Calculated properties

Cd₅HgSe₄Te₂ in P3m1; TASK; electron effective mass m* 0.11 m₀
InS₃Si in P3̄1m; HSE06+D3(BJ); electron effective mass m* 0.21 m₀